Within r2SCAN+D3(BJ), the La-Ag-Au-In compound LaAg3AuIn (R3m) (remark: doubtful: it includes the strain energy of another functional's geometry) is found to have a formation energy of -0.37 eV/atom.